Calculated properties

Q: What does r2SCAN meta-GGA give for ErTaO4 (space group P2/c)?
A: The electron effective mass is 2.00 m_e.

Task: estimate the r2SCAN+rVV10 result for C6H5NO7PbS (space group P-1).
Answer: electron effective mass 9.10 m_e

Q: What does r2SCAN+rVV10 give for CaNaRb2Cl5 (space group Cmcm)?
A: The electron effective mass is 0.54 m_e.

Q: What does r2SCAN meta-GGA give for ZrHf$_{3}$O$_{8}$ (space group P1)?
A: The electron effective mass is 2.60 m_e.

Task: estimate the r2SCAN meta-GGA result for UCr$_{2}$Na$_{2}$S$_{6}$ (space group C2/m).
Answer: electron effective mass 1.20 m_e

Task: estimate the r2SCAN+rVV10 result for MgBa$_{2}$As$_{2}$ (space group P2$_{1}$/c).
Answer: electron effective mass 1.10 m_e

Task: estimate the r2SCAN meta-GGA result for SrAcON (space group P4/mmm).
Answer: electron effective mass 0.41 m_e

Q: What does r2SCAN meta-GGA give for Cr$_{4}$SiSe$_{8}$ (space group F$\bar{4}$3m)?
A: The electron effective mass is 0.27 m_e.

Task: estimate the r2SCAN+rVV10 result for Pr$_{2}$TeS$_{2}$ (space group P$\bar{3}$m1).
Answer: electron effective mass 0.55 m_e

Task: estimate the r2SCAN+U result for Mn$_{2}$LiNa$_{3}$O$_{6}$ (space group C2/m).
Answer: electron effective mass 3.30 m_e

Q: What does r2SCAN meta-GGA give for RuPuSrO$_{6}$ (space group P$\bar{3}$1c)?
A: The electron effective mass is 11.00 m_e.

Q: What does r2SCAN+U give for orthorhombic MnGdO$_{3}$?
A: The electron effective mass is 1.40 m_e.

Task: estimate the r2SCAN+rVV10 result for FrLaS2 (space group P63/mmc).
Answer: electron effective mass 0.60 m_e

Task: estimate the r2SCAN meta-GGA result for CrSrAtO$_{6}$ (space group P312).
Answer: electron effective mass 1.50 m_e

Q: What does r2SCAN+rVV10 give for VTe (space group P4/nmm)?
A: The electron effective mass is 3.30 m_e.

Q: What does r2SCAN+rVV10 give for AuTmBaTe$_{3}$ (space group Cmcm)?
A: The electron effective mass is 0.65 m_e.